With LDA, we obtain for Pb2TiSnO6 [#107] (-0.8% biaxial strain in the (001) plane) a me* of 0.31 m_e.

Calculations on Nb2O5 [#59] with LAK yield a hole effective mass mh* harmonically averaged over directions of 2.164 m_e.

Calculations on WMoS3Se [#156] (+1.2% biaxial strain in the (0001) plane) with PBE+D3(BJ) yield a hole effective mass mh* harmonically averaged over directions of 0.675 m_e, an E_strain of 4.029 meV atom⁻¹ and an avg. in-plane stress (+ = tension) of 3.170 GPa.

Calculations on Ba3HfSn2O9 [#123] with MACE-MPA-0 (machine-learned potential) (remark: without LO-TO splitting) yield a highest Γ-point phonon frequency of 667 cm-1.